Calculated properties

Cl₅HfHg₂ [P1̄, #2] by r2SCAN+rVV10 → ε″ (interband, 0.5 eV) 0.00, ε″ (interband, 0.75 eV) 0.00, ε″ (interband, 1 eV) 0.00, ε″ (interband, 1.25 eV) 0.00, ε″ (interband, 1.5 eV) 0.00, ε″ (interband, 2 eV) 0.34
CoGe₃Sc [Cmmm, #65] by r²SCAN → ε″ (interband, 0.5 eV) 43, ε″ (interband, 0.75 eV) 19, ε″ (interband, 1 eV) 14, ε″ (interband, 1.25 eV) 12, ε″ (interband, 1.5 eV) 13, ε″ (interband, 2 eV) 20
MgSc₂Zr [R3m, #160] by r²SCAN → ε″ (interband, 0.5 eV) 96, ε″ (interband, 0.75 eV) 56, ε″ (interband, 1 eV) 54, ε″ (interband, 1.25 eV) 37, ε″ (interband, 1.5 eV) 28, ε″ (interband, 2 eV) 14
Ge₂Rh₂Sc [I4/mmm, #139] by r²SCAN → ε″ (interband, 0.5 eV) 47, ε″ (interband, 0.75 eV) 33, ε″ (interband, 1 eV) 29, ε″ (interband, 1.25 eV) 24, ε″ (interband, 1.5 eV) 20, ε″ (interband, 2 eV) 18
Zr2TaAu [Pmmm] by r²SCAN → ε″ (interband, 0.5 eV) 65, ε″ (interband, 0.75 eV) 53, ε″ (interband, 1 eV) 41, ε″ (interband, 1.25 eV) 32, ε″ (interband, 1.5 eV) 26, ε″ (interband, 2 eV) 24
Sc3Pt3Al8 [C2/m] by r²SCAN → ε″ (interband, 3 eV) 16, ε″ (interband, 5 eV) 8.7
Ag₂Al₃Ga [P6₃/mmc, #194] by r²SCAN → ε″ (interband, 3 eV) 13, ε″ (interband, 5 eV) 2.5
CoGeIrTi [I4̄m2, #119] by r²SCAN → ε″ (interband, 0.5 eV) 44, ε″ (interband, 0.75 eV) 27, ε″ (interband, 1 eV) 27, ε″ (interband, 1.25 eV) 32, ε″ (interband, 1.5 eV) 28, ε″ (interband, 2 eV) 29
Sr2SiN2 [Cmce] by r²SCAN → ε″ (interband, 0.5 eV) 7.5, ε″ (interband, 0.75 eV) 1.5, ε″ (interband, 1 eV) 0.61, ε″ (interband, 1.25 eV) 0.65, ε″ (interband, 1.5 eV) 0.93, ε″ (interband, 2 eV) 1.6
PdSe₅V [Cmcm, #63] by r2SCAN+rVV10 → ε″ (interband, 3 eV) 13, ε″ (interband, 5 eV) 5.0
NbSnTiV [F4̄3m, #216] by r²SCAN → ε″ (interband, 0.5 eV) 42, ε″ (interband, 0.75 eV) 28, ε″ (interband, 1 eV) 38, ε″ (interband, 1.25 eV) 30, ε″ (interband, 1.5 eV) 22, ε″ (interband, 2 eV) 20
FeGaNi₂ [P4/mmm, #123] by r²SCAN → ε″ (interband, 3 eV) 12, ε″ (interband, 5 eV) 6.9
Mg₃Pt₂ [Immm, #71] by r²SCAN → ε″ (interband, 0.5 eV) 23, ε″ (interband, 0.75 eV) 16, ε″ (interband, 1 eV) 14, ε″ (interband, 1.25 eV) 16, ε″ (interband, 1.5 eV) 12, ε″ (interband, 2 eV) 7.8
AuRh₅Ti₂ [Pbam, #55] by r²SCAN → ε″ (interband, 3 eV) 29, ε″ (interband, 5 eV) 6.5
Cu₇Mg₆ [R3̄m, #166] by r²SCAN → ε″ (interband, 3 eV) 6.2, ε″ (interband, 5 eV) 3.4
Sr2IrPd3Ge4 [P-4m2] by r²SCAN → ε″ (interband, 0.5 eV) 39, ε″ (interband, 0.75 eV) 43, ε″ (interband, 1 eV) 39, ε″ (interband, 1.25 eV) 31, ε″ (interband, 1.5 eV) 19, ε″ (interband, 2 eV) 13